Formula; Functional; Total magnetic moment per atom [μB per atom]
CdI2-type titanium ditelluride; LAK; 0.00